Computed values

According to r2SCAN+rVV10, a regular Zn-O bond near the interface of amorphous Al2O3 on amorphous InGaZn4O7 (0.2 Å into the amorphous Al2O3 from interface 1, total charge 0, reaction: among the atoms of Zn-O + HF, a step that breaks Zn-O, O-H, O-Al, Al-O, Al-O, Al-O, Al-O and F-H and forms Ga-O, O-Al, O-Al, O-Al, Al-O, Al-F, Al-O, Al-O, Al-O, Al-F, Al-O and O-H) (remark: one path at one site in one model; an end point may not be fully relaxed; the path dips below its start; the products have a lower arrangement; not checked against measurements) has a reaction energy ΔEr (EFS − EIS) of -0.49 eV.

According to optB88-vdW//r2SCAN+rVV10, the reaction MoO2Cl2 → MoOCl2* + O* at a full inhibitor layer of aniline (bound by aniline → C6H6N* + ½ H2; 2.6 per nm²) on clean Mo(110) surface (1.54 nm² cell) (remark: not checked against measurements; the inhibitors move aside, over an unknown barrier) has a transition-state level, with the zero of energy at the separated reactants of -0.57 eV, a TS energy on the inhibited surface relative to that on the uninhibited surface, each at its best site of 4.06 eV and a ΔE, separated reactants → adsorbed products of -0.68 eV.

At the DFT (r2SCAN) level, tetragonal P42/nmc Hf0.5Zr0.5O2 with La substituting 6.25% of the cation sites and charge-compensating vacancies on 1.56% of the O sites (clamped to the polar phase's (111) plane at +1% biaxial strain, in its own lowest orientation, one quasi-random Hf15Zr15La2O63 cell) (remark: the same calculation in r2SCAN+rVV10 missed its lab check; the tetragonal cell is distorted, and is tetragonal only on average) shows an εr^S (static, mean) of 34.9, a static relative permittivity perpendicular to the film plane, strain held fixed, 4-fold axis inclined about 55° to the normal of 30.2, a smallest principal value of εr^S (static) of 20.9, an intermediate principal low-frequency dielectric constant at constant strain, ionic plus electronic of 35.8 and a largest principal static relative permittivity ε^S of 47.9.

According to ωB97M-V//ωB97X-D3(BJ), gaseous BaS (name: barium monosulfide) (remark: not checked against measurements) has a first vertical ionization energy of 6.49 eV, an ionization energy (adiabatic) of 6.23 eV, an EA_v of 0.70 eV, an electron affinity (adiabatic) of 0.79 eV and a vertical detachment energy (VDE) of the anion of 0.79 eV.